Crystal; Symmetry; Functional; Elastic tensor component C46 [GPa]
Na3Co(CO3)(PO4); P21; r²SCAN+U and HSE06; 0.8